SevenNet-0 (machine-learned potential) run on MoTaW2 in P2/m, No. 10 finished: B_0 = 262 GPa
PBEsol+DMFT run on TiRh2Zn in Fm-3m finished: calculated electronic band gap = 0.00 eV
PET-MAD-S 1.6 (machine-learned potential) run on F4K2Nb in I4/mmm, No. 139 finished: cell volume per atom = 17.3 A^3/atom
PET-OMAD-S (machine-learned potential) run on MgTiN2 in Pmmn finished: enthalpy of formation = -1.19 eV/atom
AM05 run on HfOPb2S3 in Immm, No. 71 finished: cell volume per atom = 21.6 A^3/atom
r2SCAN+SOC run on Ca2La2AlGa3Si4 in Cm (remark: doubtful: it includes the strain energy of another functional's geometry) finished: enthalpy of formation = -0.63 eV/atom
N12 run on CuHg2InSe4 in I-42m, No. 121 (remark: without LO-TO splitting) finished: highest Γ-point phonon frequency = 192 1/cm
PET-OMat-S (machine-learned potential) run on Fe3NiTi8 in P422, No. 89 finished: lowest zone-center optical phonon frequency (negative if imaginary) = 101.7 1/cm